{"compound": "InKP2S6", "space_group": "#44", "method": "PBEsol", "shear modulus (Hill average) [GPa]": 7.67, "Young's modulus (Hill average) [GPa]": 19.60, "highest zone-centre vibration of the computed cell [cm⁻¹]": 634.1, "energy of mixing from InPS3 and KPS3 in the Immm structure [meV/atom]": -0.234, "Poisson's ratio (Hill average)": 0.279, "longitudinal speed of sound in a polycrystal [km/s]": 2.976}
{"compound": "BrCl5Cs2Mn", "space_group": "#107", "method": "PBEsol", "shear modulus (Hill average) [GPa]": 6.39, "Young's modulus (Hill average) [GPa]": 16.18, "elastic constant C11 [GPa]": 21.77, "elastic constant C12 [GPa]": 5.79, "elastic constant C13 [GPa]": 8.01, "elastic constant C33 [GPa]": 16.79}
{"compound": "AsC2SbSc4", "space_group": "#187", "method": "PET-OMat-S (machine-learned potential)", "shear modulus (Hill average) [GPa]": 64.41, "Young's modulus (Hill average) [GPa]": 159.5, "elastic constant C11 [GPa]": 183.3, "elastic constant C12 [GPa]": 76.08, "elastic constant C13 [GPa]": 40.48, "elastic constant C33 [GPa]": 232.2}
{"compound": "AgCuGeHgSe4", "space_group": "#82", "method": "PET-OMAD-S (machine-learned potential)", "shear modulus (Hill average) [GPa]": 16.94, "Young's modulus (Hill average) [GPa]": 46.34, "elastic constant C11 [GPa]": 74.14, "elastic constant C12 [GPa]": 53.12, "elastic constant C13 [GPa]": 51.40, "elastic constant C33 [GPa]": 66.73}